{"compound": "In-Ga-Zn oxide (amorphous, 3:1:2 metal atomic ratio)", "system": "O atom (bonded to 2 In, 1 Ga and 1 Zn; to 2 In and 1 Ga without the defect; 4.00 Å from the defect) at interstitial H (charge -1; as H on metal; nearest metals In at 1.8 Å, In at 2.1 Å, Zn at 2.6 Å, Ga at 3.1 Å and In at 3.2 Å)", "method": "HSE06 on r2SCAN geometries", "remark": "such values missed their lab check; a learned potential made the glass; usually not the lowest form at this charge", "quadrupole coupling C_Q of ¹⁷O [MHz]": 4.63}
{"compound": "amorphous In-Ga oxide (In:Ga = 3:1)", "system": "O atom (bonded to 4 In; 3.47 Å from the defect) at an O vacancy (charge +2; the missing O was bonded to 2 In and 1 Ga; nearest metals In at 2.4 Å, In at 2.5 Å, Ga at 3.0 Å, In at 3.2 Å and Ga at 3.4 Å)", "method": "DFT (r2SCAN)", "remark": "such values missed their lab check; a learned potential made the glass", "quadrupole coupling C_Q of ¹⁷O [MHz]": 3.64, "field-gradient asymmetry η": 0.10}
{"compound": "amorphous InGaZnO4 (cooled at 3 K/ps)", "system": "O atom (bonded to 1 Ga and 2 Zn at 1.83 to 1.95 Å) (the higher in coupling of 2 such), defect-free, quenched sample 2", "method": "LAK on r2SCAN geometries", "remark": "such values missed their lab check; a learned potential made the glass", "quadrupole coupling C_Q of ¹⁷O [MHz]": 4.69}
{"compound": "amorphous gallium-zinc oxide (5:1 Ga:Zn)", "system": "O atom (bonded to 3 Ga; 2.81 Å from the defect) at an O vacancy (charge 0; the missing O was bonded to 3 Ga; nearest metals Ga at 1.5 Å, Ga at 1.6 Å, Ga at 2.2 Å, Ga at 3.4 Å and Ga at 3.7 Å)", "method": "HSE06 on r2SCAN geometries", "remark": "such values missed their lab check; a learned potential made the glass", "quadrupole coupling C_Q of ¹⁷O [MHz]": 4.72}